Computed values

Within RPBE ΔSCF on r2SCAN+rVV10 geometries, a surface W atom (bonded to 10 W, and to 2 C and Ru of the adsorbate; 0.1 Å above the adsorbate-free surface's top heavy atom) beside intact adsorbed Ru(EtCp)2 on uncovered (110) face of tungsten (surface concentration Γ = 0.88 nm⁻²) (remark: its lab check passed, but had no case like this; partly dissociated, with a bond stretched by over 18%) is found to have a W 4f7/2 BE (vs. E$_F$, one-point calibration to experiment) of 31.40 eV and a W 4f7/2 BE shift from the substrate signal of 0.01 eV.

A W atom (bonded to 1 O at 2.48 Å, 1 Si at 2.53 Å and 9 W at 2.74 to 3.27 Å; in the electrode's outer plane) in a stack of amorphous SiO$_2$ sandwiched between W(110) electrodes with 1.8 additional O atoms/nm² was studied in PBEsol ΔSCF on r2SCAN geometries (remark: atoms' shifts narrowly missed their lab check; one small model of the interface; the stack has a lower, rebuilt form), where its W 4f7/2 BE (vs. E$_F$, calibrated to one measured line) equals 31.15 eV, its W 4f CLS vs. mean BE inside the electrode equals 0.00 eV, its ΔE$_B$(W 4f, initial state) relative to the electrode interior mean equals 0.14 eV and its core-hole screening contribution to the W 4f binding energy shift from the average line position inside the electrode equals -0.14 eV.

A W atom (bonded to 1 O at 2.38 Å, 10 W at 2.67 to 3.18 Å and 1 Hf at 3.23 Å; in the electrode's outer plane) in a stack of monoclinic HfO2(010) between W(110) electrodes was studied in r2SCAN ΔSCF (remark: atoms' shifts narrowly missed their lab check; one small model of the interface), where its W 4f7/2 BE (vs. E$_F$, calibrated to one measured line) equals 30.82 eV and its W 4f CLS vs. mean BE inside the electrode equals -0.21 eV.